Simulation summary

Crystal; Symmetry; Case; Functional; Remark; Result
Ru5 Ta1; P6̄2m, hexagonal; -; GGA-PBEsol; -; "density of states within about 0.2 eV of the Fermi level 1.033 states/eV per atom; Drude plasma energy (mean over directions) 5.091 eV; Drude plasma energy (in the basal plane) 4.838 eV; Drude plasma energy (along c) 5.564 eV; resistivity times mean free path, ρλ (mean over directions) 7.336 10⁻¹⁶ Ω m²; resistivity times mean free path, ρλ (in the basal plane) 8.074 10⁻¹⁶ Ω m²"
Mg1 Sn1 Ti2; P4/mmm, tetragonal; lattice fixed to that of MgSc₂Sn; LDA; doubtful; "density of states within about 0.2 eV of the Fermi level 1.310 states/eV per atom; mean Fermi velocity 2.321 10⁵ m/s; largest spin moment on one atom 0.000 μB"
IrCu8; I4/mmm; -; r²SCAN+rVV10; -; density of states within about 0.2 eV of the Fermi level 0.431 states/eV per atom
Ag4 Au1 Sn1; C2/m, monoclinic; -; HSE; -; density of states within about 0.2 eV of the Fermi level 0.218 states/eV per atom
Sb1 Te5; P2/m, monoclinic; biaxially strained by +3% in the (001) plane; optB86b-vdW; -; density of states within about 0.2 eV of the Fermi level 0.490 states/eV per atom
Nb6 Pd1 Ta1; Pm3̄, cubic; -; GGA-PBEsol; -; "density of states within about 0.2 eV of the Fermi level 1.372 states/eV per atom; shear modulus (Hill average) 60.28 GPa; Young's modulus (Hill average) 163.8 GPa; elastic constant C11 293.3 GPa; elastic constant C12 143.3 GPa; elastic constant C44 52.07 GPa"
C1 Hf1 N1 Zr1; I4̄m2, tetragonal; -; r²SCAN; -; density of states within about 0.2 eV of the Fermi level 0.216 states/eV per atom
Ag3 Mg2 Nb1; P4/mmm, tetragonal; -; BEEF-vdW; -; density of states within about 0.2 eV of the Fermi level 0.540 states/eV per atom
Au1 Ni1 Sr1 Zn1; R3m, rhombohedral; -; SCAN+rVV10; -; "density of states within about 0.2 eV of the Fermi level 0.433 states/eV per atom; mean Fermi velocity 5.567 10⁵ m/s"
SnCu; Cmcm; -; HSE12+SOC; -; "density of states within about 0.2 eV of the Fermi level 0.267 states/eV per atom; mean Fermi velocity 12.89 10⁵ m/s"
Au2 In1 Sb1; Pmmm, orthorhombic; -; PBEsol+SOC; doubtful; density of states within about 0.2 eV of the Fermi level 0.404 states/eV per atom
HfAuIn; P4/nmm; -; GGA-PBEsol; -; "density of states within about 0.2 eV of the Fermi level 0.360 states/eV per atom; energy relative to the F-43m structure 101.4 meV/atom"